DFT results

With r²SCAN, we obtain for CaCo2O6 (P-31m, no. 162) (+1.5% [11-20] uniaxial strain) an electron spin polarization in an energy window around E_F of -100 %, a largest local magnetic moment (spin contribution) of 1.096 Bohr magnetons and a uniaxial stress σ (positive in tension) of 2.356 GPa. With GGA-PBEsol, we obtain for LaCeY6Ag4 (I4/mmm, no. 139) an electron spin polarization in an energy window around E_F of 15.50 %, a largest local magnetic moment (spin contribution) of 0.619 Bohr magnetons and a formation energy referenced to the P4/mmm phases of LaY3Ag2 and CeY3Ag2 of 7.779 meV per atom. With GGA-PBEsol, we obtain for Mo2InGaO6 (Pm, no. 6) (remark: doubtful) an electron spin polarization in an energy window around E_F of 53.17 %. Calculations on Nb2VAu9 (P-3m1, no. 164) with r²SCAN yield an electron spin polarization in an energy window around E_F of 20.92 % and a largest local magnetic moment (spin contribution) of 2.885 Bohr magnetons. Calculations on Pt7Ni2 (P-31m) (at 5 GPa) with HSE (remark: doubtful) yield an electron spin polarization in an energy window around E_F of -5.11 %. Calculations on V2Zn5Fe (C222, no. 21) with GGA-PBEsol (remark: doubtful: it relaxed to a cell whose proportions differ from the given one's by over 8%) yield an electron spin polarization in an energy window around E_F of 45.02 %, a Hill shear modulus of 41.88 GPa, an E_Hill of 113.3 GPa, a ν_H of 0.353, a longitudinal wave velocity of the polycrystalline aggregate of 4.884 km s⁻¹ and an isotropic aggregate V_S of 2.327 km s⁻¹. With HSE, we obtain for Ti3CoRh2 (P4/mmm, no. 123) (remark: doubtful) an electron spin polarization in an energy window around E_F of 18.71 %. Calculations on Hf3VC2N2 (P4mm, no. 99) with r²SCAN (remark: doubtful: two programs disagree under PBEsol) yield an electron spin polarization in an energy window around E_F of 51.73 % and a largest local magnetic moment (spin contribution) of 1.679 Bohr magnetons. With GGA-PBEsol, we obtain for EuCu2Sn2 (C2/m, no. 12) (at the lattice parameters of CaCu2Sn2) an electron spin polarization in an energy window around E_F of 73.18 % and a largest local magnetic moment (spin contribution) of 6.743 Bohr magnetons. Calculations on CoAl7 (Fm-3m) (on the lattice of CoPd7) with r²SCAN (remark: doubtful) yield an electron spin polarization in an energy window around E_F of -2.86 %. Calculations on CrFe2Ir9 (P-3m1) with GGA-PBEsol yield an electron spin polarization in an energy window around E_F of 15.10 %, a Hill shear modulus of 207.9 GPa, an E_Hill of 491.8 GPa, a highest phonon frequency at q = 0 for the cell used in the calculation of 234.3 cm^-1, a largest local magnetic moment (spin contribution) of 2.383 Bohr magnetons and a ν_H of 0.182. With HSE, we obtain for HfV2C (Cmmm, no. 65) (at the lattice parameters of HfTi2C) an electron spin polarization in an energy window around E_F of 5.35 % and a largest local magnetic moment (spin contribution) of 0.510 Bohr magnetons. With DFT-LDA, we obtain for NiF3 (R-3c, no. 167) (at the lattice parameters of PdF3) (remark: doubtful) an electron spin polarization in an energy window around E_F of -50.55 %. With r²SCAN, we obtain for Ti2Cu3Ga (P4/mmm, no. 123) (at the lattice parameters of Ti2Ru3Ga) an electron spin polarization in an energy window around E_F of 28.36 % and a largest local magnetic moment (spin contribution) of 0.632 Bohr magnetons. With HSE, we obtain for CoPt7Ge2 (Cm, no. 8) an electron spin polarization in an energy window around E_F of 7.72 % and a largest local magnetic moment (spin contribution) of 2.596 Bohr magnetons. Calculations on Nb2Rh2BiSb (P-4m2, no. 115) with r²SCAN yield an electron spin polarization in an energy window around E_F of 65.85 %, a highest phonon frequency at q = 0 for the cell used in the calculation of 221.7 cm^-1 and a formation energy referenced to the F-43m phases of NbRhSb and NbRhBi of -7.660 meV per atom. Calculations on antiperovskite Co3MgC (Pm-3m, no. 221) with r²SCAN (remark: doubtful: the run may have ended in a false, metastable or unconverged electronic or spin state) yield an electron spin polarization in an energy window around E_F of -4.02 % and a largest local magnetic moment (spin contribution) of 0.856 Bohr magnetons. With HSE, we obtain for VInO2 (R-3m) an electron spin polarization in an energy window around E_F of -24.75 % and a largest local magnetic moment (spin contribution) of 1.670 Bohr magnetons. Calculations on CoCu (Amm2, no. 38) with GGA-PBEsol yield an electron spin polarization in an energy window around E_F of -65.23 %, a Hill shear modulus of 71.15 GPa, an E_Hill of 190.7 GPa, a ν_H of 0.340, a longitudinal wave velocity of the polycrystalline aggregate of 5.602 km s⁻¹ and an isotropic aggregate V_S of 2.757 km s⁻¹. Calculations on CoCuAg8 (Cmmm) (on the lattice of CoCuPt8) with HSEsol yield an electron spin polarization in an energy window around E_F of 1.43 % and a largest local magnetic moment (spin contribution) of 2.005 Bohr magnetons. With GGA-PBEsol, we obtain for Y2MoWO8 (C2) (remark: doubtful: two programs disagree under PBEsol) an electron spin polarization in an energy window around E_F of 31.39 % and a largest local magnetic moment (spin contribution) of 0.753 Bohr magnetons. With GGA-PBEsol, we obtain for Pb2FeNbO6 (Fm-3m) (remark: not the ground state; doubtful: two programs disagree under PBEsol) an electron spin polarization in an energy window around E_F of 1.07 % and a largest local magnetic moment (spin contribution) of 3.835 Bohr magnetons. Experimentally, PbFe0.5Nb0.5O3 (alloy, rhombohedral perovskite, R3) has an ordered moment of 2.55 μB (polycrystal, for Fe, 4.2 K, neutron diffraction). With HISS, we obtain for SrErIr4 (F-43m, no. 216) (remark: doubtful: the run may have ended in a false, metastable or unconverged electronic or spin state) an electron spin polarization in an energy window around E_F of -40.26 %. Calculations on InCrO2 (R-3m, no. 166) ((11-20) plane strained biaxially by +1.5%) with HLE17 (remark: doubtful) yield an electron spin polarization in an energy window around E_F of 12.67 %. Calculations on Ca2NiPd (Fm-3m, no. 225) (at the lattice parameters of Ca2PtPd) with HSEsol yield an electron spin polarization in an energy window around E_F of -24.01 %. Calculations on Ti4S3O3 (C2, no. 5) with AM05+U yield an electron spin polarization in an energy window around E_F of 39.77 % and a largest local magnetic moment (spin contribution) of 0.784 Bohr magnetons. Calculations on Cr5Mn (Cmmm, no. 65) with r²SCAN (remark: doubtful) yield an electron spin polarization in an energy window around E_F of 42.00 %. Calculations on Mo2Co3Cu (R-3m, no. 166) with r²SCAN yield an electron spin polarization in an energy window around E_F of -37.06 % and a largest local magnetic moment (spin contribution) of 1.984 Bohr magnetons. Calculations on NiPt3 (Pm-3m, no. 221) (at the lattice parameters of TaPt3) with r²SCAN (remark: doubtful) yield an electron spin polarization in an energy window around E_F of -49.65 %. Calculations on CoPdCu2N (P4/mmm, no. 123) ((001) plane strained biaxially by -3%) with GGA-PBEsol yield an electron spin polarization in an energy window around E_F of -64.28 %, a largest local magnetic moment (spin contribution) of 1.278 Bohr magnetons and an average in-plane stress (σ_xx + σ_yy)/2 (tensile > 0) of -11.55 GPa. With HISS, we obtain for Eu4AgAs (Cmmm, no. 65) an electron spin polarization in an energy window around E_F of 28.59 % and a largest local magnetic moment (spin contribution) of 7.144 Bohr magnetons. With GGA-PBEsol, we obtain for TiNb2Au9 (P-3m1, no. 164) an electron spin polarization in an energy window around E_F of 18.91 %.